Calculated properties

crystal	symmetry	theory	result	experiment
cubic Fe$_{3}$Rh$_{4}$Cd	Im$\bar{3}$m	DFT (r2SCAN)	crystallographic density D$_{x}$ 10.12 g/cm3; signed distance to the hull of all other phases (positive above) 99 meV per atom; atomisation energy per atom 4.76 eV per atom; Fermi-level density of states 0.31 per eV per atom	-
triclinic In$_{2}$RuMoSe$_{6}$	P$\bar{1}$	r2SCAN+rVV10	crystallographic density D$_{x}$ 6.28 g/cm3; signed distance to the hull of all other phases (positive above) 198 meV per atom; atomisation energy per atom 3.87 eV per atom	-
AlGe2MoN5	Cmc21	DFT (r2SCAN)	crystallographic density D$_{x}$ 5.72 g/cm3; atomisation energy per atom 5.15 eV per atom	-
tetragonal LiHgPb$_{2}$	P4/mmm	DFT (r2SCAN)	crystallographic density D$_{x}$ 10.35 g/cm3; atomisation energy per atom 2.07 eV per atom; Fermi-level density of states 0.491 per eV per atom	-
CoGa2TiO6	Ibca	r2SCAN+U	crystallographic density D$_{x}$ 5.53 g/cm3	-
orthorhombic LiYVO$_{4}$	Pbcm	r2SCAN+U	crystallographic density D$_{x}$ 4.54 g/cm3; signed distance to the hull of all other phases (positive above) 46 meV per atom	-
tetragonal KMn$_{4}$As$_{3}$	P4/mmm	r2SCAN+rVV10	crystallographic density D$_{x}$ 4.68 g/cm3; atomisation energy per atom 3.55 eV per atom	-
orthorhombic YNbPd$_{2}$Se$_{5}$	Pmm2	r2SCAN+rVV10	crystallographic density D$_{x}$ 6.52 g/cm3; signed distance to the hull of all other phases (positive above) 104 meV per atom; atomisation energy per atom 4.71 eV per atom; Fermi-level density of states 0.15 per eV per atom	-
tetragonal Ga$_{5}$As$_{4}$P	I$\bar{4}$	r2SCAN+rVV10	crystallographic density D$_{x}$ 5.13 g/cm3; signed distance to the hull of all other phases (positive above) 2 meV per atom; atomisation energy per atom 3.55 eV per atom	-
CuFe2O2F4	P42/mnm	r2SCAN+U+rVV10	crystallographic density D$_{x}$ 4.81 g/cm3; signed distance to the hull of all other phases (positive above) 38 meV per atom	-
trigonal Hf$_{2}$TiNbGa$_{2}$	P$\bar{3}$m1	DFT (r2SCAN)	crystallographic density D$_{x}$ 9.88 g/cm3; signed distance to the hull of all other phases (positive above) 79 meV per atom; atomisation energy per atom 5.33 eV per atom; Fermi-level density of states 0.52 per eV per atom	-
trigonal CuGe$_{2}$Sb$_{2}$	P3m1	r2SCAN+rVV10	crystallographic density D$_{x}$ 5.87 g/cm3; signed distance to the hull of all other phases (positive above) 251 meV per atom; atomisation energy per atom 3.32 eV per atom; Fermi-level density of states 0.25 per eV per atom	-
monoclinic TiO(SO$_{3}$)	P2$_{1}$/c	r2SCAN+U+rVV10	crystallographic density D$_{x}$ 3.25 g/cm3; signed distance to the hull of all other phases (positive above) 144 meV per atom	-
orthorhombic CdSnSb$_{2}$	Pmma	r2SCAN+rVV10	crystallographic density D$_{x}$ 5.70 g/cm3; signed distance to the hull of all other phases (positive above) 50 meV per atom; atomisation energy per atom 2.60 eV per atom; Fermi-level density of states 0.16 per eV per atom	-
monoclinic Bi$_{2}$S$_{3}$	P2$_{1}$/m	r2SCAN+rVV10	crystallographic density D$_{x}$ 6.26 g/cm3; atomisation energy per atom 3.29 eV per atom	Bi2S3 (Pnma): cohesive energy = 2.89 eV per atom (heats of formation); Bi2S3 (bismuthinite, Pnma): density = 6.8 g/cm³ (specific gravity of mineral)
orthorhombic GeTaWS$_{7}$	Pmc2$_{1}$	r2SCAN+rVV10	crystallographic density D$_{x}$ 5.64 g/cm3; signed distance to the hull of all other phases (positive above) 254 meV per atom; atomisation energy per atom 4.76 eV per atom; Fermi-level density of states 0.32 per eV per atom	-